Calculated properties

Formula; Space group; System; Theory; Remark; Result
Pt2Pd4GeSi2; P1; neutral Si vacancy (site 2 of 2), 27-atom cell; GGA-PBEsol; -; N(E) within ~0.4 eV of E_F 0.376 states/eV per atom
Y5Sb3; P6_3/mcm; Pb dopant on a Sb site, 1 in 12; r2SCAN+SOC; -; N(E) within ~0.4 eV of E_F 0.720 states/eV per atom
ScFe4P2; P4_2/mnm; Cu dopant on a Fe site, 1 in 16; r²SCAN; -; "N(E) within ~0.4 eV of E_F 0.534 states/eV per atom; spin polarisation near the Fermi level -37.82 %; M_tot per cell 37.13 μ_B; largest atomic spin magnetic moment 2.683 μ_B"
Fe2CoAl4; I4/mmm; In substituting for Al, 1 in 16; optPBE-vdW; doubtful: the average over energy may be far from the value at the Fermi level itself, and can even change the other way; N(E) within ~0.4 eV of E_F 0.738 states/eV per atom
Sc12FeRu17Sn6; P-31m; -; r²SCAN; -; "N(E) within ~0.4 eV of E_F 0.633 states/eV per atom; spin polarisation near the Fermi level -2.44 %; largest atomic spin magnetic moment 2.835 μ_B"
Ta2Pt3S2Se8; P-1; -; rVV10; -; N(E) within ~0.4 eV of E_F 0.341 states/eV per atom
Sr2In; P31m; -; optB88-vdW; -; N(E) within ~0.4 eV of E_F 0.956 states/eV per atom
Ta2W5MoN8; P1; C substituting for N (site 8 of 8), 1 in 16; GGA-PBEsol; -; N(E) within ~0.4 eV of E_F 0.425 states/eV per atom
CaCu3Ir4O12; Im-3; Fe substituting for Cu, 1 in 6; optB86b-vdW; doubtful: the average over energy may be far from the value at the Fermi level itself, and can even change the other way; N(E) within ~0.4 eV of E_F 0.742 states/eV per atom
La3Ir2; R-3; -; rev-vdW-DF2+U+SOC; -; N(E) within ~0.4 eV of E_F 0.785 states/eV per atom
Pt4Au8GaSn11; C2; -; r²SCAN; -; N(E) within ~0.4 eV of E_F 0.362 states/eV per atom
HfTa2Nb2C5; C2/m; neutral C interstitial, 30-atom cell; HSE; -; N(E) within ~0.4 eV of E_F 0.239 states/eV per atom
Mn3PtN; P-4m2; neutral Pt-site vacancy, 40-atom cell; GGA-PBEsol; -; "N(E) within ~0.4 eV of E_F 0.805 states/eV per atom; spin polarisation near the Fermi level -1.46 %; M_tot per cell 0.816 μ_B; largest atomic spin magnetic moment 2.696 μ_B"
BaPd2Cu3; P6/mmm; -; GGA-PBEsol; -; N(E) within ~0.4 eV of E_F 0.308 states/eV per atom
YNi2GeP; I4mm; neutral Ge-site vacancy, 25-atom cell; GGA-PBEsol; -; N(E) within ~0.4 eV of E_F 0.609 states/eV per atom
Hf4GaSi; I422; -; OFR2; -; N(E) within ~0.4 eV of E_F 0.738 states/eV per atom
Y2Ir4RhB4; Fmmm; neutral Rh-on-Ir antisite defect (site 1 of 2), 33-atom cell; MS-B86bl; -; N(E) within ~0.4 eV of E_F 0.265 states/eV per atom
Ca3Au8Si3; P-1; neutral Au-site vacancy (site 2 of 4), 28-atom cell; vdW-DF-C09; -; N(E) within ~0.4 eV of E_F 0.381 states/eV per atom
Au7Al5; C2/m; Pd dopant on an Au site (next to 4 Al and 9 Au), 1 in 21; GGA-PBEsol; -; N(E) within ~0.4 eV of E_F 0.257 states/eV per atom
tetragonal BaFe2As2; I4/mmm; La substituting for Ba, 1 in 5; WC; -; N(E) within ~0.4 eV of E_F 0.841 states/eV per atom
Hf2Ge; I4/mcm; Ti dopant on a Hf site, 1 in 16; GGA-PBEsol; -; N(E) within ~0.4 eV of E_F 0.466 states/eV per atom
ordered HfSe1.4Te0.6; P3m1; Nb dopant on a Hf site (site 5 of 5), 1 in 15; rVV10; -; N(E) within ~0.4 eV of E_F 0.294 states/eV per atom
Hf2GeSb; R3m; Bi dopant on a Sb site, 1 in 13; r2SCAN+SOC; -; N(E) within ~0.4 eV of E_F 0.477 states/eV per atom
Y2Pd4ZnSi3; P-4m2; Ag dopant on a Zn site, 1 in 4; HSE; -; N(E) within ~0.4 eV of E_F 0.434 states/eV per atom
Pd6NiIn5; Immm; -; r2SCAN+rVV10; -; N(E) within ~0.4 eV of E_F 0.490 states/eV per atom
Sn4Bi2P; R-3m; -; r²SCAN; -; N(E) within ~0.4 eV of E_F 0.386 states/eV per atom
VZn7; Fm-3m; Hf dopant on a vanadium site, 1 in 4; DFT-LDA; -; N(E) within ~0.4 eV of E_F 0.508 states/eV per atom
CaRhN; P4_2/mmc; -; r²SCAN; -; N(E) within ~0.4 eV of E_F 0.387 states/eV per atom
CrTiWN3; P3m1; -; r2SCAN-L; -; N(E) within ~0.4 eV of E_F 0.544 states/eV per atom
Sr4Bi2Sb; I-42d; Sn dopant on a Sb site, 1 in 4; DFT-LDA; -; N(E) within ~0.4 eV of E_F 0.644 states/eV per atom
BaMgAuSi2; F222; -; r²SCAN; -; N(E) within ~0.4 eV of E_F 0.279 states/eV per atom
In4Ga3Te6Se; P-1; neutral Se-on-In antisite defect (next to 1 Se and 5 Te), 28-atom cell; GGA-PBEsol; -; N(E) within ~0.4 eV of E_F 0.420 states/eV per atom